Q: What does LAK on r2SCAN+rVV10 geometries give for Ta-doped 2H-MoTe₂ (P63/mmc) with 3.12% of Mo sites substituted (4.1×10²⁰ cm⁻³) (non-SOC calculation, bulk layered phase, ordered array of charge-neutral dopants, undoped lattice constants from r2SCAN+rVV10) (remark: not checked against measurements)?
A: The energy of the conduction valley at K relative to the band edge (undoped host) is 0.171 eV, the change on doping in the energy of the conduction valley at K relative to the band edge is 0.004 eV, the depth of the valence valley at K below the valence band edge (undoped host) is 0.025 eV and the change on doping in the depth of the valence valley at K below the valence band edge is -0.023 eV.

Task: estimate the TASK on r2SCAN+rVV10 geometries result for As-doped 2H-MoTe₂ (P63/mmc) with 2.08% of Te sites substituted (5.4×10²⁰ cm⁻³) (non-SOC calculation, bulk layered phase, ordered array of charge-neutral dopants, undoped lattice constants from r2SCAN+rVV10) (remark: not checked against measurements).
Answer: energy of the conduction valley at K relative to the band edge (undoped host) 0.027 eV, change on doping in the energy of the conduction valley at K relative to the band edge -0.023 eV, depth of the valence valley at K below the valence band edge (undoped host) 0.038 eV and change on doping in the depth of the valence valley at K below the valence band edge 0.093 eV

Task: estimate the r2SCAN on r2SCAN+rVV10 geometries result for Ta-doped 2H-MoS₂ (P63/mmc) with 2% of Mo sites substituted (3.7×10²⁰ cm⁻³) (non-SOC calculation, bulk layered phase, ordered array of charge-neutral dopants, undoped lattice constants from r2SCAN+rVV10) (remark: not checked against measurements).
Answer: energy of the conduction valley at K relative to the band edge (undoped host) 0.064 eV and change on doping in the energy of the conduction valley at K relative to the band edge 0.003 eV

Task: estimate the HSE06 on r2SCAN+rVV10 geometries result for 2H-MoS2 (P63/mmc) with Br on 6.25% of the S sites (2.3×10²¹ cm⁻³) (bulk layered crystal, periodic array of neutral dopants, at the undoped r2SCAN+rVV10 lattice, no spin-orbit coupling) (remark: not checked against measurements).
Answer: energy of the conduction valley at K relative to the band edge (undoped host) 0.002 eV

Q: What does r2SCAN on r2SCAN+rVV10 geometries give for 2H-MoS2 (P63/mmc) with Ta on 4.17% of the Mo sites (7.7×10²⁰ cm⁻³) (bulk layered crystal, periodic array of neutral dopants, at the undoped r2SCAN+rVV10 lattice, no spin-orbit coupling) (remark: not checked against measurements)?
A: The energy of the conduction valley at K relative to the band edge (undoped host) is 0.064 eV and the change on doping in the energy of the conduction valley at K relative to the band edge is 0.023 eV.

Q: What does HSE06 on r2SCAN+rVV10 geometries give for 2H-MoTe₂ (space group P63/mmc) doped with 1.6×10²¹ cm⁻³ niobium occupying 12.5% of the molybdenum sites (non-SOC calculation, bulk layered phase, ordered array of charge-neutral dopants, undoped lattice constants from r2SCAN+rVV10) (remark: not checked against measurements)?
A: The energy of the conduction valley at K relative to the band edge (undoped host) is 0.175 eV, the change on doping in the energy of the conduction valley at K relative to the band edge is 0.025 eV, the depth of the valence valley at K below the valence band edge (undoped host) is 0.054 eV and the change on doping in the depth of the valence valley at K below the valence band edge is -0.077 eV.